Simulation summary

| Crystal | System | Functional | Remark | Reaction energy of the ligand's uptake [eV] |
|---|---|---|---|---|
| CoCl₂(101̄4) | reaction Co* + pyridine(g) → Co(py)* (py = pyridine) at a top Co atom (originally bonded to 5 Cl), periodic surface cell, 1.49 nm² in area | r²SCAN+rVV10 | not checked against measurements | -1.29 |
| fivefold-coordinated site on GaF₃(011̄2) | reaction GaI* + F* + SiI4(g) → GaI2* + SiFI3(g) at a top Ga atom (originally bonded to 5 F), periodic surface cell, 2.01 nm² in area | rev-vdW-DF2//r²SCAN+rVV10 | not checked against measurements; a state may be metastable | -0.43 |
| a-Al₂O₃ surface, F surface density 7.2 nm⁻² | reaction Al(C2H5)2* + F* + Zn(C2H5)2(g) → Al(C2H5)3* + ZnF(C2H5)(g) at a top Al atom (originally bonded to 2 O and 2 F), periodic surface cell, 1.11 nm² in area | rev-vdW-DF2//r²SCAN+rVV10 | not checked against measurements; a state may be metastable; one patch of a glass that a learned potential made; the surface is metastable, as it has a lower form | 2.07 |
| (112̄0) surface of α-AlF₃ | reaction Al(Me2amd)* + F* + H(Me2amd)(g) → Al(Me2amd)2* + HF(g) (Me2amd = N,N'-dimethylacetamidinate) at a top Al atom (originally bonded to 5 F), periodic surface cell, 1.39 nm² in area | RPBE//r²SCAN+rVV10 | not checked against measurements | 1.11 |
| fluorinated (1̄11) surface of monoclinic HfO₂ with 18.3 F atoms per nm² | reaction Hf(acac)3* + F* + Hacac(g) → Hf(acac)4* + HF(g) at a top Hf atom (originally bonded to already come out onto the surface, 6.3 Å from its site, and has 6 F), surface: rebuilt, cell area: 1.31 nm² | HSE06-D3(BJ)//r²SCAN+rVV10 | not checked against measurements; a state may be metastable; crowded by its periodic images; the surface has many rebuilt forms, and lower ones may exist; the surface is metastable, as it has a lower form | 0.71 |
| fluorinated wz-ZnO(101̄0), 11.9 F nm⁻² | reaction Zn* + F* + HCOOH(g) → Zn(HCOO)* + HF(g) at a top Zn atom (originally bonded to 4 F and 1 O), periodic surface cell, 1.34 nm² in area | rev-vdW-DF2//r²SCAN+rVV10 | not checked against measurements; the surface is metastable, as it has a lower form | -0.12 |
| uncovered amorphous HfO₂ surface | reaction Hf* + Hacnac(g) → Hf(acnac)* + H* (on O) (acnac = 4-iminopent-2-en-2-olate) at a top Hf atom (originally bonded to 5 O), periodic surface cell, 1.19 nm² in area | rev-vdW-DF2//r²SCAN+rVV10 | not checked against measurements; one patch of a glass that a learned potential made | -2.63 |
| bare CoO(100) | reaction Co(hfac)* + Hhfac(g) → Co(hfac)2* + H* (on O) at a top Co atom (originally bonded to 5 O), 1.42 nm² cell | rev-vdW-DF2//r²SCAN+rVV10 | not checked against measurements; crowded by its periodic images; its electronic state is in doubt | -2.01 |
| SnF₄(001) | reaction Sn(acac)3* + F* + Hacac(g) → Sn(acac)4* + HF(g) at a top Sn atom (originally bonded to 6 F), periodic surface cell, 1.65 nm² in area | ωB97M-V//r²SCAN+rVV10 | not checked against measurements; a state is an ion pair, not a neutral adsorbed molecule; a state may be metastable; crowded by its periodic images | 0.14 |
| uncovered (110) surface of TiO₂ in the rutile structure | reaction Ti(CH3COO)2* + CH3COOH(g) → Ti(CH3COO)3* + H* (on O) at a top Ti atom (originally bonded to 5 O), periodic surface cell, 1.15 nm² in area | r²SCAN+rVV10 | not checked against measurements; a state may be metastable; sensitive to the slab's thickness | -0.72 |
| uncovered (110) surface of SnO₂ in the rutile structure | reaction Sn(tfac)* + Htfac(g) → Sn(tfac)2* + H* (on O) (tfac = trifluoroacetylacetonate) at a top Sn atom (originally bonded to 5 O), periodic surface cell, 1.29 nm² in area | RPBE//r²SCAN+rVV10 | not checked against measurements; a state may be metastable; crowded by its periodic images; sensitive to the slab's thickness | 1.51 |
| HfF₄ (amorphous) | reaction HfBr2* + F* + SiBr4(g) → HfBr3* + SiFBr3(g) at a top Hf atom (originally bonded to 6 F), periodic surface cell, 1.39 nm² in area | rev-vdW-DF2//r²SCAN+rVV10 | not checked against measurements; a state may be metastable; one site of one small amorphous model | -0.03 |